Calculated properties

compound & space group & method & remark & result \\
\hline
low-temperature tetragonal La$_2$NiO$_4$ & - & r2SCAN+U shifted to the HSE06 gap & - & threshold energy for direct absorption of 1 per micrometer 4.39 eV; calculated absorption edge offset above E$_g$ 0.94 eV; threshold energy for direct absorption of 10 per micrometer 5.10 eV; α at 589 nm (direct transitions only) 0.00 per μm; maximum theoretical PV efficiency for a 0.5-micrometer-thick absorber (direct absorption only) 0.0 % \\
CaLaNi & Cmcm & r2SCAN & metallic, and in good metals electrons carry most of the heat & κ$_{el}$ at 300 K from the Wiedemann–Franz relation 12 W/m-K; Pugh ratio (K/G) 2.75; v$_l$ 3.21 km s⁻¹; sound velocity v$_T$ (shear mode) 1.59 km s⁻¹; mean acoustic wave velocity 1.79 km s⁻¹; Debye temperature θ$_D$ 172 K; amorphous limit of the lattice thermal conductivity 0.37 W/m-K \\